We ran r2SCAN+rVV10 on triclinic C11H9FN2O2 in P-1 and found that its bulk over shear modulus is 2.17, its longitudinal sound speed is 4.03 km/s, its transverse sound speed is 2.15 km/s, its mean sound speed is 2.40 km/s, its Debye temperature is 341 K and its minimum lattice thermal conductivity is 1.0 W/(m K).

When monoclinic RhRuTe4 (rhodium ruthenium telluride) in P21/c is calculated with r2SCAN (remark: metallic, and in good metals electrons carry most of the heat), the bulk over shear modulus is 1.61, the longitudinal sound speed is 4.79 km/s, the transverse sound speed is 2.79 km/s, the mean sound speed is 3.10 km/s, the Debye temperature is 327 K and the minimum lattice thermal conductivity is 0.72 W/(m K).

We ran r2SCAN+U+rVV10 on cubic Cs2NaVCl6 (cesium sodium vanadium chloride) in Fm-3m and found that its bulk over shear modulus is 1.67, its longitudinal sound speed is 3.80 km/s, its transverse sound speed is 2.19 km/s, its mean sound speed is 2.43 km/s, its Debye temperature is 241 K and its minimum lattice thermal conductivity is 0.51 W/(m K).

When tetragonal intermetallic Sc4FeRh5 in P4/mmm is calculated with r2SCAN (remark: metallic, and in good metals electrons carry most of the heat), the bulk over shear modulus is 2.32, the longitudinal sound speed is 5.63 km/s, the transverse sound speed is 2.94 km/s, the mean sound speed is 3.29 km/s, the Debye temperature is 390 K and the minimum lattice thermal conductivity is 1.0 W/(m K).

We ran r2SCAN on Sc3NiSi2 in Pnma (remark: metallic, and in good metals electrons carry most of the heat) and found that its bulk over shear modulus is 1.71, its longitudinal sound speed is 6.74 km/s, its transverse sound speed is 3.86 km/s, its mean sound speed is 4.29 km/s, its Debye temperature is 487 K and its minimum lattice thermal conductivity is 1.2 W/(m K).

When BaSrGaGeN in P21/m is calculated with r2SCAN+rVV10, the bulk over shear modulus is 1.55, the longitudinal sound speed is 4.22 km/s, the transverse sound speed is 2.48 km/s, the mean sound speed is 2.75 km/s, the Debye temperature is 281 K and the minimum lattice thermal conductivity is 0.60 W/(m K).

When trigonal Fe3 O14 Sb1 Si2 Sr3 in P321 is calculated with r2SCAN+U, the bulk over shear modulus is 2.95, the longitudinal sound speed is 5.77 km/s, the transverse sound speed is 2.79 km/s, the mean sound speed is 3.13 km/s, the Debye temperature is 392 K and the minimum lattice thermal conductivity is 1.1 W/(m K).

We ran r2SCAN on tetragonal intermetallic PdAg2Zn5 in I4/mmm (remark: metallic, and in good metals electrons carry most of the heat) and found that its bulk over shear modulus is 3.76, its longitudinal sound speed is 4.17 km/s, its transverse sound speed is 1.85 km/s, its mean sound speed is 2.09 km/s, its Debye temperature is 253 K and its minimum lattice thermal conductivity is 0.73 W/(m K).

When Ti6CuGa in P4/mmm is calculated with r2SCAN (remark: metallic, and in good metals electrons carry most of the heat), the bulk over shear modulus is 2.11, the longitudinal sound speed is 5.84 km/s, the transverse sound speed is 3.15 km/s, the mean sound speed is 3.51 km/s, the Debye temperature is 416 K and the minimum lattice thermal conductivity is 1.1 W/(m K).

We ran r2SCAN on tetragonal intermetallic Zr2Pd3Zn in P4mm (remark: metallic, and in good metals electrons carry most of the heat) and found that its bulk over shear modulus is 3.17, its longitudinal sound speed is 4.82 km/s, its transverse sound speed is 2.27 km/s, its mean sound speed is 2.56 km/s, its Debye temperature is 295 K and its minimum lattice thermal conductivity is 0.78 W/(m K).

When orthorhombic In5 P3 S3 in Pmm2 is calculated with r2SCAN+rVV10, the bulk over shear modulus is 2.43, the longitudinal sound speed is 3.88 km/s, the transverse sound speed is 2.00 km/s, the mean sound speed is 2.24 km/s, the Debye temperature is 224 K and the minimum lattice thermal conductivity is 0.50 W/(m K).

When monoclinic Ba2Ti13O22 (barium titanium oxide) in P21 is calculated with r2SCAN+U, the bulk over shear modulus is 1.90, the longitudinal sound speed is 7.37 km/s, the transverse sound speed is 4.10 km/s, the mean sound speed is 4.57 km/s, the Debye temperature is 601 K and the minimum lattice thermal conductivity is 1.7 W/(m K).

When trigonal Se1 Sn3 Te2 in P-3m1 is calculated with r2SCAN+rVV10, the bulk over shear modulus is 1.55, the longitudinal sound speed is 3.81 km/s, the transverse sound speed is 2.24 km/s, the mean sound speed is 2.49 km/s, the Debye temperature is 238 K and the minimum lattice thermal conductivity is 0.48 W/(m K).

When triclinic C14H14CdO8 in P-1 is calculated with r2SCAN+rVV10, the bulk over shear modulus is 2.55, the longitudinal sound speed is 4.19 km/s, the transverse sound speed is 2.13 km/s, the mean sound speed is 2.38 km/s, the Debye temperature is 339 K and the minimum lattice thermal conductivity is 1.1 W/(m K).

When rhombohedral intermetallic NiPt3Al4 in R3 is calculated with r2SCAN (remark: metallic, and in good metals electrons carry most of the heat), the bulk over shear modulus is 2.32, the longitudinal sound speed is 5.24 km/s, the transverse sound speed is 2.74 km/s, the mean sound speed is 3.07 km/s, the Debye temperature is 379 K and the minimum lattice thermal conductivity is 1.0 W/(m K).

When rhombohedral Ca3MgSc3Te8 (calcium magnesium scandium telluride) in R-3m is calculated with r2SCAN+rVV10 (remark: metallic, and in good metals electrons carry most of the heat), the bulk over shear modulus is 1.59, the longitudinal sound speed is 4.23 km/s, the transverse sound speed is 2.48 km/s, the mean sound speed is 2.75 km/s, the Debye temperature is 264 K and the minimum lattice thermal conductivity is 0.53 W/(m K).

We ran r2SCAN on Zr2V4Al3N3 in C2/c (remark: metallic, and in good metals electrons carry most of the heat) and found that its bulk over shear modulus is 1.28, its longitudinal sound speed is 7.73 km/s, its transverse sound speed is 4.78 km/s, its mean sound speed is 5.27 km/s, its Debye temperature is 670 K and its minimum lattice thermal conductivity is 1.8 W/(m K).

We ran r2SCAN on monoclinic Ca3La2Ir3O14 (calcium lanthanum iridium oxide) in C2/m (remark: metallic, and in good metals electrons carry most of the heat) and found that its bulk over shear modulus is 2.01, its longitudinal sound speed is 6.07 km/s, its transverse sound speed is 3.32 km/s, its mean sound speed is 3.70 km/s, its Debye temperature is 466 K and its minimum lattice thermal conductivity is 1.3 W/(m K).

We ran r2SCAN+U on Mn2FeO4 in I41/amd and found that its bulk over shear modulus is 2.73, its longitudinal sound speed is 6.70 km/s, its transverse sound speed is 3.33 km/s, its mean sound speed is 3.73 km/s, its Debye temperature is 499 K and its minimum lattice thermal conductivity is 1.5 W/(m K).

When MoCr4Ga in F-43m is calculated with r2SCAN (remark: metallic, and in good metals electrons carry most of the heat), the bulk over shear modulus is 2.34, the longitudinal sound speed is 6.79 km/s, the transverse sound speed is 3.54 km/s, the mean sound speed is 3.97 km/s, the Debye temperature is 507 K and the minimum lattice thermal conductivity is 1.4 W/(m K).

When orthorhombic YSeF (yttrium fluoroselenide) in Cmcm is calculated with r2SCAN, the bulk over shear modulus is 2.38, the longitudinal sound speed is 4.43 km/s, the transverse sound speed is 2.30 km/s, the mean sound speed is 2.57 km/s, the Debye temperature is 274 K and the minimum lattice thermal conductivity is 0.64 W/(m K).

When SrMg2Zn9 in R-3m is calculated with r2SCAN (remark: metallic, and in good metals electrons carry most of the heat), the bulk over shear modulus is 1.81, the longitudinal sound speed is 4.55 km/s, the transverse sound speed is 2.57 km/s, the mean sound speed is 2.85 km/s, the Debye temperature is 330 K and the minimum lattice thermal conductivity is 0.81 W/(m K).

When antipovite (Cu5O2(PO4)2) is calculated with r2SCAN, the bulk over shear modulus is 1.83, the longitudinal sound speed is 5.33 km/s, the transverse sound speed is 2.99 km/s, the mean sound speed is 3.33 km/s, the Debye temperature is 441 K and the minimum lattice thermal conductivity is 1.2 W/(m K).

We ran r2SCAN on KMgP3O9 in P-6c2 and found that its bulk over shear modulus is 1.61, its longitudinal sound speed is 6.61 km/s, its transverse sound speed is 3.85 km/s, its mean sound speed is 4.27 km/s, its Debye temperature is 537 K and its minimum lattice thermal conductivity is 1.4 W/(m K).